- Ag2Cu15La2 (R-3m, no. 166): r2SCAN meta-GGA Ag 4d orbital occupancy per atom 9.8, occupied Ag 4d band center relative to the Fermi level -5.49 eV
- V2PdTe6 (C2/m, no. 12): r2SCAN+rVV10 Te 5p orbital occupancy per atom 4.2, occupied Te 5p band center relative to the Fermi level -2.80 eV